Computed values

Formula  Symmetry  Case  Method  Remark  Change in fault energy per 1% of sites, estimated for a dilute random solid solution [mJ/m²]
Au  Fm-3m  Pb on Au's site at the coherent twin boundary on (111)  r2SCAN (VASP)  this method missed its lab check  -1.2